4H-CSi (P6₃mc, #186), osmium-for-silicon substitution (Os_Si), 4H polytype, charge +2, spin 1, on the quasi-cubic site of Si, about C3v symmetry, nucleus: Os with 4 C at 1.94 Å, part of the defect and with the most spin by PBEsol on HSE06 geometries (remark: transition-metal guests' couplings missed their lab check; much of the isotropic part may be the PAW potential's error; the PAW potential made test molecules' isotropic parts too large; the orbital term is left out, and may be large; the isotropic part lacks core polarization) => isotropic ¹⁸⁹Os hyperfine coupling a -105 MHz
sapphire (Al₂O₃), osmium-for-aluminum substitution (Os_Al), charge +3, spin 1, about C1 symmetry, nucleus: Os with 6 O at 1.83 to 1.96 Å, part of the defect and with the most spin by DD-PBE0 on HSE06 geometries (remark: transition-metal guests' couplings missed their lab check; much of the isotropic part may be the PAW potential's error; the PAW potential made test molecules' isotropic parts too large; the orbital term is left out, and may be large; the isotropic part lacks core polarization) => isotropic ¹⁸⁹Os hyperfine coupling a -390 MHz